Computed values

Calculations on trigonal BaTa2O6 (11-20) [#162] (5.3 Å film) with BLYP (remark: doubtful: it includes the strain energy of another functional's geometry) yield a surface energy of 0.53 J/m2.
Calculations on trigonal K3Cl2I (11-20) [#164] (9.2 Å film) with hybrid DFT (HSE06) yield a surface energy of 0.20 J/m2.
With DFT-PBEsol, we obtain for orthorhombic Sc3Se2S (1 0 0) [#71] (9.4 Å film) a surface energy of 1.03 J/m2.
With hybrid DFT (HSE06), we obtain for cubic RuIr3 (1 1 1) [#221] (6.6 Å film) (remark: doubtful: it includes the strain energy of another functional's geometry) a surface energy of 2.71 J/m2.
Calculations on monoclinic CaMg2Cu2 (0 0 1) [#12] (10.0 Å film) with DFT-PBEsol yield a surface energy of 0.92 J/m2.
Calculations on the (100) surface of Co7Ge3 [C2/m] (12.0 Å film) with hybrid DFT (HSE06) (remark: doubtful: it includes the strain energy of another functional's geometry) yield a surface energy of 1.00 J/m2.
With DFT (LDA), we obtain for tetragonal ordered InAs0.5Sb0.5 (1 0 0) [#129] (5.7 Å film) (remark: doubtful: it includes the strain energy of another functional's geometry) a surface energy of 0.44 J/m2.
With DFT-PBEsol, we obtain for the (110) surface of Pd4Cu [I4/mmm] (3.9 Å film) a surface energy of 1.94 J/m2.
With SevenNet-0 (machine-learned potential), we obtain for trigonal InGeO3 (10-10) [#162] (18.5 Å film) a surface energy of 0.83 J/m2.
Calculations on the (10-11) surface of 4H-Ag [P63/mmc] (11.4 Å film) with DFT-PBEsol yield a surface energy of 1.10 J/m2. Experiment gives Ag (Fm-3m) a mean surface energy of 1.13 J/m² (solid-vapor).
With DFT-PBEsol, we obtain for tetragonal Zr4CoPd (1 0 1) [#124] (6.2 Å film) a surface energy of 1.92 J/m2.
With MACE-MPA-0 (machine-learned potential), we obtain for tetragonal YSc4Pd5 (1 0 1) [#123] (13.0 Å film) a surface energy of 1.34 J/m2.
Calculations on monoclinic In4GaPAs4 (0 1 0) [#8] (4.2 Å film) with hybrid DFT (HSE06) yield a surface energy of 0.45 J/m2.
Calculations on orthorhombic CrFe2Rh3 (0 1 0) [#65] (5.6 Å film) with PET-OMat-S (machine-learned potential) yield a surface energy of 2.35 J/m2.
With PET-OMat-S (machine-learned potential), we obtain for the (010) surface of TaRh2 [Cmmm] (6.0 Å film) a surface energy of 2.66 J/m2.
Calculations on trigonal TlAlMo2O8 (10-10) [#164] (4.8 Å film) with DFT (r2SCAN) yield a surface energy of 1.99 J/m2.
Calculations on monoclinic Sn5Te6 (1 1 0) [#12] (12.4 Å film) with DFT-PBEsol yield a surface energy of 0.26 J/m2.
Calculations on monoclinic Zn3SeTe2 (0 1 0) [#9] (6.3 Å film) with r2SCAN+D4 yield a surface energy of 0.47 J/m2.
With DFT-PBEsol, we obtain for the (100) surface of SrAuP [I-4m2] (4.3 Å film) a surface energy of 0.94 J/m2.
With hybrid DFT (HSE06), we obtain for the (100) surface of MgLa2Y [C2/m] (5.2 Å film) (remark: doubtful: it includes the strain energy of another functional's geometry) a surface energy of 0.78 J/m2.
With DFT-PBEsol, we obtain for the (001) surface of Ni2PtF8 [C2/m] (12.5 Å film) (remark: not the ground state) a surface energy of 0.11 J/m2.
With DFT-PBEsol, we obtain for hexagonal Au3Ag2In3 (10-11) [#193] (11.0 Å film) a surface energy of 0.90 J/m2.
Calculations on orthorhombic TiSn2 (0 1 0) [#70] (4.8 Å film) with DFT (r2SCAN) yield a surface energy of 0.87 J/m2.
With GAM, we obtain for monoclinic GaAl4PAs4 (0 1 0) [#8] (6.0 Å film) a surface energy of 0.69 J/m2.